- α-Al2O3 (R-3c), Te on O's site, net spin 0 μB at charge 0 and 1 μB at charge -1: DD-r2SCAN (remark: one charge is never the lowest (negative U)) charge-state transition level (0/-1) referenced to the VBM 9.07 eV, charge-state transition level (0/-1) under the CBM 1.08 eV
- 3R-MoS2 (R3m), scandium substitutional on molybdenum: DD-RSH-CAM + a hydrogenic model with r2SCAN's band mass (remark: less sure for a partly filled d or f shell; this method missed its lab check) charge-state transition level (0/-1) referenced to the VBM 0.08 eV, charge-state transition level (0/-1) under the CBM 1.24 eV
- ordered Hf0.5Zr0.5O2 (Cmmm), gadolinium substitutional on zirconium: DD-RSH-CAM (remark: a charge may not be stable; the carriers may be the host's own; this method missed its lab check; 4f levels left out) charge-state transition level (+1/0) referenced to the VBM 1.09 eV
- HfO2 (Pca21), Si on Hf's site next to Ta on Hf's site, in its lowest form at each charge: DD-r2SCAN (remark: its two charges lie on unlike sites or axes; not checked against measurements) charge-state transition level (+1/-1) referenced to the VBM 5.36 eV, pressure coefficient of ε(+1/-1) − E_V 17 meV/GPa, pressure dependence of the (+1/-1) level depth below E_C, d(E_C − E_T)/dP -6 meV/GPa
- adatom of Ni on free-standing pentagonal monolayer PdS2: HSE06 (remark: such values missed their lab check) charge-state transition level (+1/0) referenced to the VBM 0.00 eV, charge-state transition level (+1/0) under the CBM 2.19 eV, absolute (+1/0) transition level (vacuum level = 0) -6.21 eV, charge-state transition level (0/-1) referenced to the VBM 1.90 eV, charge-state transition level (0/-1) under the CBM 0.29 eV, absolute (0/-1) transition level (vacuum level = 0) -4.31 eV
- rhombohedral LaAlO3 (R-3c), W on Al's site: DD-RSH-CAM (remark: spin-orbit coupling matters here, and is left out; less sure for a partly filled d or f shell; r2SCAN misplaces the host's 4f levels; the host's gap may be too wide) charge-state transition level (+3/+2) referenced to the VBM 3.54 eV, charge-state transition level (+3/+2) under the CBM 2.88 eV, charge-state transition level (+2/+1) referenced to the VBM 4.05 eV, charge-state transition level (+2/+1) under the CBM 2.37 eV, charge-state transition level (+1/0) referenced to the VBM 4.64 eV, charge-state transition level (+1/0) under the CBM 1.78 eV
- Zn2SnO4 (P4122), boron substitutional on oxygen, Wyckoff site 8d, coordinated by 2 Zn and 2 Sn at an average distance of 2.11 Å: G0W0@r2SCAN + r2SCAN relaxation energies (remark: a lower state may be missing; an unsure finite-size correction; the host's gap may be too narrow; the carriers probably lie mostly on the host's atoms; not converged with the cell's size; not checked against measurements) charge-state transition level (+5/+3) referenced to the VBM 1.65 eV
- 4H-SiC (P63mc), P on Si's site next to S on C's site, in its lowest form at each charge: r2SCAN (remark: the pair may not be bound; not checked against measurements) charge-state transition level (+3/+2) referenced to the VBM 0.85 eV, pressure coefficient of ε(+3/+2) − E_V 6 meV/GPa, pressure dependence of the (+3/+2) level depth below E_C, d(E_C − E_T)/dP -4 meV/GPa